DFT results

CdRb₂SeSO₆ in R3̄m
functional: WC
remark: doubtful: it includes the strain energy of another functional's geometry
formation energy: -1.42 eV atom⁻¹

TlGaSeTe in R3m
functional: MACE-MPA-0+D3(BJ) (machine-learned potential)
formation energy: -0.25 eV atom⁻¹

ZnMg₃O₄ in R3̄m
functional: r²SCAN
formation energy: -2.61 eV atom⁻¹

MoW₃ in P2/m
functional: r²SCAN
remark: doubtful: it includes the strain energy of another functional's geometry
formation energy: 0.01 eV atom⁻¹

SnZnAg₂S₄ in I4̄
functional: SevenNet-0 (machine-learned potential)
formation energy: -0.39 eV atom⁻¹

LuOF in R3̄m
functional: PBEsol
formation energy: -3.64 eV atom⁻¹

SnTa₃Se₆ in P6₃/mcm
functional: MACE-MPA-0 (machine-learned potential)
formation energy: -0.73 eV atom⁻¹

InAl₃N₄ in P4̄3m
functional: PBE
formation energy: -0.95 eV atom⁻¹

MnPtCo₆ in P4/mmm
functional: SevenNet-0 (machine-learned potential)
formation energy: 0.00 eV atom⁻¹

Ni₂Pt₃Ge₂Si₃ in Cmmm
functional: PET-OMat-S (machine-learned potential)
remark: doubtful: it includes the strain energy of another functional's geometry
formation energy: -0.26 eV atom⁻¹

SnSi₂O₆ in C2
functional: LDA
remark: doubtful: it includes the strain energy of another functional's geometry
formation energy: -2.60 eV atom⁻¹

YAlN2 in C2/m
functional: r²SCAN
remark: doubtful: it includes the strain energy of another functional's geometry
formation energy: -1.53 eV atom⁻¹